[DFT-LDA] CdTiPAs [No. 160], neutral titanium monovacancy, 32-atom supercell, +1% in-plane biaxial strain, (0001)-oriented in the ordered crystal's frame, pure-element reservoirs (remark: doubtful: it includes the strain energy of another functional's geometry): energy of formation = 2.40 eV